Simulation summary

AgAu5 (No. 123), platinum at the silver position (Pt_{Ag}), 1 of 4 replaced
functional: PBEsol
substitution energy E_sub: 0.2 eV

SnGe3Te4 (R3m), Hg substituting for Ge, 1 in 12
functional: LAK
remark: doubtful: it includes the strain energy of another functional's geometry
substitution energy E_sub: 0.1 eV

ordered Cs0.75Na0.25Pb (No. 11), antimony at the lead position (Sb_{Pb}) (5-fold site), 1 of 16 replaced
functional: PBEsol
remark: doubtful
substitution energy E_sub: -0.2 eV

PdZrSi (No. 157), gallium at the silicon position (Ga_{Si}) (next to 6 Pd and 3 Zr), 1 of 9 replaced
functional: SevenNet-0 (machine-learned potential)
substitution energy E_sub: 0.6 eV